First-principles data

InGaAlAs3 [P3m1], neutral As vacancy (next to 3 Al and 1 In), 24-atom cell, from the pure elements | PBE (remark: doubtful: it includes the strain energy of another functional's geometry) | defect formation enthalpy ΔHf 3.02 eV
θ-Al₂Cu, Hᵢ×, 24-atom supercell, Al-rich conditions | PBE+D4 (remark: doubtful: it includes the strain energy of another functional's geometry) | defect formation enthalpy ΔHf 0.21 eV
Mo6PtAl [Pm-3], neutral Pt vacancy, 32-atom cell, from the pure elements | PET-OMAD-S (machine-learned potential) | defect formation enthalpy ΔHf 4.22 eV
B1 YN, Liᵢ×, 32-atom supercell, Y-rich conditions | LDA (remark: doubtful: it includes the strain energy of another functional's geometry) | defect formation enthalpy ΔHf 1.53 eV
ordered Ge₀.₂₅Si₀.₇₅ [R3m, No. 160], V_Si× (site 3 of 6), 32-atom supercell, Si-rich conditions | PBE (remark: doubtful: the cell, or its vacuum, may be too small for this result) | defect formation enthalpy ΔHf 2.98 eV
Bi₂InSbTe₆, V_Bi× (site 1 of 2) in a sheet, 20-atom simulation cell, with respect to the elemental phases | LDA (remark: doubtful: it includes the strain energy of another functional's geometry) | defect formation enthalpy ΔHf 1.95 eV
Pb₃Si₂C [I4̄m2, No. 119], V_Pb× (next to 4 Si), 30-atom simulation cell, with respect to the elemental phases | r2SCAN+SOC (remark: doubtful: it includes the strain energy of another functional's geometry) | defect formation enthalpy ΔHf 0.59 eV
vacancy-ordered double perovskite Cs₂PtI₆, V_Cs×, 36-atom simulation cell, with respect to the elemental phases | PBEsol | defect formation enthalpy ΔHf 4.11 eV
BiSb₃S₃Te₃, V_S× (next to 2 Bi and 1 Sb) in a sheet, 20-atom simulation cell, with respect to the elemental phases | r2SCAN | defect formation enthalpy ΔHf 1.66 eV
NiCuAl [P3m1, No. 156], Nᵢ×, 27-atom simulation cell, with respect to the elemental phases | vdW-DF-C09 (remark: doubtful: it includes the strain energy of another functional's geometry) | defect formation enthalpy ΔHf 0.08 eV
GeSi₄C [P3m1, No. 156], Fᵢ×, 24-atom simulation cell, with respect to the elemental phases | LDA (remark: doubtful: it includes the strain energy of another functional's geometry) | defect formation enthalpy ΔHf -3.05 eV
GeSi₃C₃Sn [P3m1, No. 156], Sn_Ge×, 32-atom simulation cell, with respect to the elemental phases | RPBE (remark: doubtful: it includes the strain energy of another functional's geometry) | defect formation enthalpy ΔHf 1.63 eV
MgZnO2 [P3m1], neutral H interstitial, 36-atom cell, from the pure elements | MACE-MPA-0 (machine-learned potential) | defect formation enthalpy ΔHf 1.04 eV
SnGe₃SSe₃ [R3m, No. 160], V_Sn×, 32-atom simulation cell, with respect to the elemental phases | PBEsol (remark: doubtful: it includes the strain energy of another functional's geometry) | defect formation enthalpy ΔHf 1.20 eV
Ti2WMoSi4 [Pmm2], neutral Si vacancy (next to 2 Mo, 6 Si, 2 Ti and 2 W), 32-atom cell, from the pure elements | PBEsol | defect formation enthalpy ΔHf 2.97 eV
γ-Ge₃N₄, V_Ge× (6-fold site), 28-atom supercell, Ge-rich conditions | MACE-MPA-0 (machine-learned potential) | defect formation enthalpy ΔHf 6.32 eV
A15 Nb₃Pt, Nb_Pt×, 32-atom supercell, Pt-rich conditions | r2SCAN (remark: doubtful: it includes the strain energy of another functional's geometry) | defect formation enthalpy ΔHf 2.06 eV
cubic Cs₃AlF₆, V_Cs× (6-fold site), 40-atom simulation cell, with respect to the elemental phases | r2SCAN+D4 (remark: doubtful: the cells may differ in a second way, such as a distortion that only some of them made, so their differences needn't come from the stated change) | defect formation enthalpy ΔHf 6.14 eV
In₃AlP₃As [R3m, No. 160], V_P×, 32-atom simulation cell, with respect to the elemental phases | PBEsol (remark: doubtful: it includes the strain energy of another functional's geometry) | defect formation enthalpy ΔHf 2.95 eV
LaSb2 [Cmce], neutral H interstitial, 24-atom cell, Sb-rich | PET-OMat-S (machine-learned potential) | defect formation enthalpy ΔHf 0.38 eV
AgCuAl [Imm2], neutral Al-on-Cu antisite, 27-atom cell, from the pure elements | PBEsol | defect formation enthalpy ΔHf 0.40 eV
ScInAl2O6 [R3], neutral Sc vacancy, 40-atom cell, from the pure elements | PET-OMat-S+D3(BJ) (machine-learned potential) | defect formation enthalpy ΔHf 12.32 eV
ordered GaSe₀.₅S₀.₅ [P3m1, No. 156], Ga_Se× (site 4 of 4), 48-atom simulation cell, with respect to the elemental phases | PBEsol+D3 (remark: doubtful: it includes the strain energy of another functional's geometry) | defect formation enthalpy ΔHf 3.13 eV
ZrTaAlC [P-3m1], neutral Al vacancy, 32-atom cell, from the pure elements | PBE (remark: doubtful) | defect formation enthalpy ΔHf 2.91 eV
CuO [P4₂/mmc, No. 131], V_O×, 32-atom supercell, Cu-rich conditions | PET-OMAD-S (machine-learned potential) | defect formation enthalpy ΔHf 0.68 eV
beta′-MoO3 [P21/c], neutral O interstitial, 32-atom cell, Mo-rich | PET-OMAD-S (machine-learned potential) | defect formation enthalpy ΔHf 4.20 eV
TiS₂ [I4₁/amd, No. 141], Sᵢ×, 24-atom supercell, S-rich conditions | LDA (remark: doubtful: it includes the strain energy of another functional's geometry) | defect formation enthalpy ΔHf 0.73 eV
andalusite (Al₂SiO₅), V_O× (site 2 of 4), 32-atom simulation cell, with respect to the elemental phases | r2SCAN+D3(BJ) (remark: doubtful: it includes the strain energy of another functional's geometry) | defect formation enthalpy ΔHf 6.33 eV
Pt₃S₂Se₄ [P3̄m1, No. 164], Pt_Se× (site 2 of 2), 36-atom simulation cell, with respect to the elemental phases | SevenNet-0 (machine-learned potential) (remark: doubtful: it includes the strain energy of another functional's geometry) | defect formation enthalpy ΔHf 0.74 eV
Zr₂GeSiO₈ [Cmm2, No. 35], V_Zr× (site 2 of 2), 24-atom simulation cell, with respect to the elemental phases | LDA (remark: doubtful: it includes the strain energy of another functional's geometry) | defect formation enthalpy ΔHf 16.06 eV
CdP2 [Pna21], neutral P vacancy (site 1 of 2), 24-atom cell, P-rich | r2SCAN | defect formation enthalpy ΔHf 2.28 eV
ordered In₀.₅Al₀.₅N [I4̄2d, No. 122], V_Al×, 32-atom simulation cell, with respect to the elemental phases | PBE | defect formation enthalpy ΔHf 9.11 eV